Computed values

## Pd3Te2(010)/CaGeN2(001)
r²SCAN+rVV10 with HSE06 band edges results
remark: this method failed a lab check: a barrier's change between two metals on one substrate
electron barrier: 2.73 eV
hole barrier: 1.28 eV

## Er2Pt/3C-SiC(001) contact
r²SCAN with HSE06 band edges results
remark: this method failed its lab check; 4f levels left out
electron barrier: 0.50 eV
hole barrier: 1.72 eV